Q: What does DD-r2SCANH give for In2GaP3 (space group I-4m2)?
A: The theoretical bandgap energy is 1.63 eV.